Calculated properties

When a (010)-oriented CdHgZn2S4 surface (Cm) (5.9 Å thick) is calculated with HSE06@PBE, the calculated band gap is 3.02 eV.
When an atomically thin sheet of HfZrSe4 is calculated with GGA-PBE, the calculated band gap is 0.38 eV.
When GeSn3Si2N8 (Pm) is calculated with r²SCAN, the calculated band gap is 1.79 eV.
Experimentally, ZnSiAs2 (I-42d) has a band gap of 1.7 eV (chalcopyrite, 300 K, direct). When chalcopyrite ZnSiAs2 is calculated with RPBE, the calculated band gap is 1.20 eV.